Σ3 (11-1)//(-1-15) asymmetric tilt boundary about [1-10] in body-centered cubic tantalum by r2SCAN + Landauer transport (remark: this method missed its lab check; may not be converged) → area-normalized resistance 0.476 fΩ m², 1 − T̄ for electrons incident from the (11-1) grain (T̄ = mean transmission probability) 44.5 %, 1 − T̄ for electrons incident from the (-1-15) grain (T̄ = mean transmission probability) 46.1 %, Landauer conductance per unit area 0.9506 ×10¹⁵ S/m²
Σ39 (752)[-111] symmetric tilt grain boundary in CsCl-type IrAl by LAK + Landauer transport (remark: the same calculation in r2SCAN missed its lab check on pure metals' clean boundaries; may not be converged) → area-normalized resistance 10.9 fΩ m², electron reflection coefficient R (mean) 75.5 %, Landauer conductance per unit area 0.06932 ×10¹⁵ S/m²